Fe₂Co, (010) slab, about 8 Å thick ({110} on the underlying cubic axes); PBEsol; DOS near EF (about ±0.2 eV) 0.928 states/eV per atom; spin polarization near EF -48.38 %; highest spin moment of any atom 2.688 μB
bcc potassium; PBE; DOS near EF (about ±0.2 eV) 0.724 states/eV per atom; mean Fermi velocity ⟨vF⟩ 8.385 10⁵ m/s
tungsten disilicide (WSi₂), (110) slab, about 11 Å thick, with Ta for the outermost W; SCAN; DOS near EF (about ±0.2 eV) 0.462 states/eV per atom
PtPdSi [I4̄m2, No. 119]; r2SCAN; DOS near EF (about ±0.2 eV) 0.404 states/eV per atom; mean Fermi velocity ⟨vF⟩ 7.236 10⁵ m/s
vanadium nitride (VN) [P6₃mc, No. 186], (112̄0) surface, 8.9 Å film; BLYP; DOS near EF (about ±0.2 eV) 0.905 states/eV per atom
ordered Zr₀.₅Ti₀.₅Si₂(110) [F222, No. 22], 6.4 Å film; PBE; DOS near EF (about ±0.2 eV) 0.532 states/eV per atom
SrAl2Si2 [P-3m1]; PBEsol; DOS near EF (about ±0.2 eV) 0.146 states/eV per atom
fluorite-type platinum dialuminide(110), 10.4 Å film; optB86b-vdW; DOS near EF (about ±0.2 eV) 0.453 states/eV per atom
B27 titanium monosilicide(010), 5.5 Å film; r2SCAN; DOS near EF (about ±0.2 eV) 0.481 states/eV per atom
orthorhombic nickel germanide(001) [Pnma, No. 62], 11.5 Å film; PBE; DOS near EF (about ±0.2 eV) 0.470 states/eV per atom
BaZrO2 [R3m], (11-20) surface, 7.5 Å film; RPBE; DOS near EF (about ±0.2 eV) 0.666 states/eV per atom
Fe2CoNi [Cm], (010) surface, 6.3 Å film; r2SCAN+rVV10; DOS near EF (about ±0.2 eV) 0.714 states/eV per atom; spin polarization near EF -64.81 %; highest spin moment of any atom 3.150 μB
PtAu₅ [C2/m, No. 12]; WC; DOS near EF (about ±0.2 eV) 0.347 states/eV per atom
AgSn₂(111) [Fm3̄m, No. 225], 3.9 Å film; PBE (remark: doubtful); DOS near EF (about ±0.2 eV) 0.568 states/eV per atom
ordered W₀.₇₅Mo₀.₂₅(010) [Cmmm, No. 65], 6.7 Å film; r2SCAN; DOS near EF (about ±0.2 eV) 0.768 states/eV per atom
Pt2CuAl6 [P-3m1], (10-10) surface, 14.3 Å film; PBEsol; DOS near EF (about ±0.2 eV) 0.408 states/eV per atom